First-principles data

| Crystal | Symmetry | Case | Method | Remark | Result |
|---|---|---|---|---|---|
| tetragonal intermetallic PdNiAu₆ (100) | I4/mmm | film 4.0 angstroms in thickness | HSE06 hybrid DFT | doubtful: it includes the strain energy of another functional's geometry | surface formation energy 0.88 J/m² |
| triclinic Mo₂RuTe₄ (molybdenum ruthenium telluride) | P1̄ | (100)-oriented surface, film 13.8 angstroms in thickness | LAK | - | E_vac − E_VBM 4.62 eV |
| tetragonal In₇P₅As₂ | I4̄m2 | point defect Pb_In (site 2 of 4), 1 of 14 replaced | HSE06 hybrid DFT | - | calculated maximum gap around the Fermi energy 0.454 eV; calculated electronic gap between occupied and empty levels 0.000 eV |
| CoAlGe | P4/nmm | (100) surface, 7.8 Å film | r2SCAN meta-GGA | - | surface formation energy 1.63 J/m² |